Computed values

Task: estimate the r2SCAN result for the (221) face of orthorhombic Gd3MgHO5 (Cmc21).
Answer: surface energy σ 1.16 J/m²